Computed values

- Sn3NbS2Se3 in P3m1, #156: r2SCAN density of states within about 0.2 eV of the Fermi level 0.317 states/eV per atom
- TlRbHgTe in F-43m, #216: r2SCAN formation energy -0.57 eV per atom
- MgCdZn4Se2Te4 in C222, #21: vdW-DF3-opt2 formation energy -0.53 eV per atom
- HgZn3S2Se2 in P3m1, #156: PET-OMAD-S (machine-learned potential) elastic constant C44 21.26 GPa, Poisson's ratio (Hill average) 0.329, longitudinal speed of sound in a polycrystal 4.090 km/s, transverse speed of sound in a polycrystal 2.064 km/s, elastic Debye temperature 245.0 K
- HgZn3Se2Te2 in Cm, #8: HSE06 computed band gap 0.97 eV
- CsK2As in Fm-3m: RPA@r2SCAN formation energy -0.43 eV per atom
- MgCuZn in Imma, #74: PBEsol density of states within about 0.2 eV of the Fermi level 0.249 states/eV per atom, Drude plasma energy (mean over directions) 6.498 eV, resistivity times mean free path, ρλ (mean over directions) 11.98 10⁻¹⁶ Ω m²
- NiCu2Al in F-43m: HSE12s elastic constant C44 102.3 GPa, Poisson's ratio (Hill average) 0.371